First-principles data

According to HSE06, monoclinic U2(C2O4)F6·2H2O (C2/c, no. 15) has a magnitude of the largest U magnetic moment within atomic spheres of 1.71 μB.
According to r²SCAN+rVV10 shifted to the HSE06 gap, orthorhombic rubidium barium uranium selenide (RbBa2USe5) (Immm, no. 71) has a computed absorption onset relative to the band gap of 0.12 eV, an energy at which direct absorption first reaches 10 per micrometre of 2.26 eV, a coefficient of direct absorption for 589 nm light of 2.6 per μm and a maximum theoretical PV efficiency for a 0.5-micrometer-thick absorber (direct absorption only) of 24.9 %.
At the r²SCAN+rVV10 level, wurtzite MgSe (P63mc) shows a ΔE(VB1–VB2) of 0.00 eV.
At the r²SCAN level, La2Ag (P4/mmm) shows a d(log moment)/d(log volume) of 5.79 and a bulk modulus −V(∂P/∂V) of 33.8 GPa.
According to r²SCAN+rVV10, triclinic C7H12N2O3 (P-1, no. 2) has a CBM effective mass of 5.90 m_e.
According to r²SCAN, tetragonal Ca2PtGa7 intermetallic (P-4m2, no. 115) has an average volume of calcium atoms by Bader partitioning of 14.3 Å^3, an average volume of platinum atoms by Bader partitioning of 25.6 Å^3 and an average volume of gallium atoms by Bader partitioning of 19.7 Å^3.
According to r²SCAN+rVV10, tetragonal rubidium neptunium sulfide (Rb4Np3S10) (I4/mmm, no. 139) has a V/N of 28.9 Å^3/atom.
According to r²SCAN, monoclinic yttrium gold oxide (Y4Au2O) (P21/m, no. 11) has a V/N of 24.5 Å^3/atom.
According to r²SCAN+U, cubic francium rubidium iron fluoride (Fr2RbFeF6) (Fm-3m, no. 225) has an electric field gradient V_zz at Fr of 0.00 ×10²¹ V/m², an electric field gradient V_zz at Rb of 0.00 ×10²¹ V/m², an electric field gradient V_zz at Fe of 0.00 ×10²¹ V/m², an electric field gradient V_zz at F of 5.63 ×10²¹ V/m² and a F-site field-gradient asymmetry parameter of 0.00.
At the r²SCAN+rVV10 level, orthorhombic cesium rubidium silver antimonide (CsRbAgSb) (Ama2, no. 40) shows a formation enthalpy of -0.48 eV per atom.
According to r²SCAN, triclinic scandium titanium nitride (ScTi9N9) (P-1, no. 2) has an elastic constant C24 of 6.5 GPa, an elastic constant C25 of -7.9 GPa, an elastic constant C26 of -9.5 GPa, an elastic constant C34 of -5.9 GPa, an elastic constant C35 of 19.4 GPa and an elastic constant C36 of -3.7 GPa.
At the r²SCAN level, hexagonal RuAl5 intermetallic (P-62m, no. 189) shows a number of 4d electrons per ruthenium atom in filled states of 7.6, an occupied Ru 4d band center relative to the Fermi level of -3.22 eV, a number of 3p electrons per aluminum atom in filled states of 2.1 and an occupied Al 3p band center relative to the Fermi level of -5.02 eV.
According to r²SCAN, Pt4Cu3Sn (I4/mmm) has a formation enthalpy of -0.30 eV per atom.
At the r²SCAN+rVV10 level, rhombohedral calcium cerium nitride (Ca2CeN2) (R-3m, no. 166) shows a magnitude of the N quadrupole coupling constant of 0.295 MHz and a maximum nitrogen nuclear quadrupole resonance (NQR) frequency of 0.221 MHz.
At the r²SCAN level, orthorhombic Zr6MoZn5 intermetallic (Cmmm, no. 65) shows a number of 4d electrons per zirconium atom in filled states of 3.4, an occupied Zr 4d band center relative to the Fermi level of -1.62 eV, a number of 4d electrons per molybdenum atom in filled states of 5.5, an occupied Mo 4d band center relative to the Fermi level of -1.48 eV, a number of 3d electrons per zinc atom in filled states of 9.9 and an occupied Zn 3d band center relative to the Fermi level of -7.13 eV.
At the r²SCAN level, orthorhombic copper scandium hafnium selenide (CuScHfSe4) (Imma, no. 74) shows a modulus of rigidity (G) of 30.8 GPa, an E-modulus of 80.8 GPa, a lateral contraction ratio ν of 0.31, a density ρ of 6.19 g/cm^3, a bulk modulus −V(∂P/∂V) of 72.4 GPa and a Ranganathan–Ostoja-Starzewski anisotropy index of 0.32.